Crystal; Space group; Method; Result
orthorhombic WRh2Cu; Pmmn; DFT-r2SCAN; "Re εr at 633 nm wavelength 9.4; imaginary part of the relative permittivity at 633 nm 36"
hexagonal MnPd5Sn3; P63/mcm; DFT-r2SCAN; "manganese electric field gradient (Vzz) -2.27 ×10²¹ V/m²; EFG asymmetry parameter η at the Mn site 0.00; Mn quadrupolar coupling constant CQ (absolute value) 18.1 MHz; highest pure quadrupole resonance frequency of manganese 5.44 MHz; tin electric field gradient (Vzz) 13.8 ×10²¹ V/m²; EFG asymmetry parameter η at the Sn site 0.09"
monoclinic Cs2Mn(SO4)F3; P21/c; r²SCAN+U; "max. atomic-sphere spin moment ms 3.27 μB; mean spin splitting ⟨ΔEs⟩ of the filled bands (topmost 1 eV) 0.002 eV; mean spin splitting ⟨ΔEs⟩ of the empty bands (lowest 1 eV) 0.001 eV; total energy of the lowest non-AM ordering minus that of the lowest AM ordering 0.0 meV per magnetic atom"
tetragonal PmGdO2I2; P4mm; r²SCAN+rVV10; "hole effective mass mh* in the (001) plane 0.65 m_e; hole effective mass along c 2.6 m_e"
monoclinic Ba2PuTaO6; C2/m; DFT-r2SCAN; V/N 15.7 A^3/atom
LiUHfS4; Imma; DFT-r2SCAN; heat of formation -1.78 eV/atom
Y6IrAg5; Cmmm; DFT-r2SCAN; "bare conduction-electron plasma energy Ep 4.07 eV; minimum Drude plasma frequency over polarization directions 3.74 eV; first (lowest) plasmon energy 11.57 eV; −Re(ε)/Im(ε) at a wavelength of 633 nm 0.37; solar absorptance of an opaque sample 40 %; daylight transmission at 10 nm thickness 49 %"
rhombohedral NaErSe2; R-3m; r²SCAN shifted to the HSE06 gap; "ordinary refractive index at 589 nm 2.52; index of refraction for c-polarized light (589 nm) 2.35"
CsNiGaF6; P312; r²SCAN+U; spontaneous magnetization 0.15 T
tetragonal NaLaTiO4; P4/nmm; r²SCAN shifted to the HSE06 gap; "long-wavelength refractive index 2.00; ε_inf 4.01; optical constant n at 589 nm 2.05; long-wavelength birefringence 0.059; birefringence Δn at 589 nm 0.057; Abbe value 32"
orthorhombic Zr2Mn3Ru; Cmcm; DFT-r2SCAN; heat of formation -0.28 eV/atom
orthorhombic Au2PdGa; Fmmm; DFT-r2SCAN; "imaginary part of the dielectric constant due to interband transitions at 3 eV 10; imaginary part of the dielectric constant due to interband transitions at 5 eV 6.6"
tetragonal CaLa2Si2; P4/mbm; DFT-r2SCAN; heat of formation -0.75 eV/atom
tetragonal Ca2MgPt3Si4; P-4m2; DFT-r2SCAN; "Pt 5d orbital occupancy per atom 9.1; EF-referenced center of mass of the occupied Pt 5d partial DOS -4.27 eV; Si 3p orbital occupancy per atom 3.3; EF-referenced center of mass of the occupied Si 3p partial DOS -3.44 eV"
LiPu2Cl6; P21/c; r²SCAN+rVV10; D(EF) with spin-orbit interaction 1.12 per eV per atom
tetragonal Pt4Cu15Au; P4/mmm; DFT-r2SCAN; heat of formation -0.14 eV/atom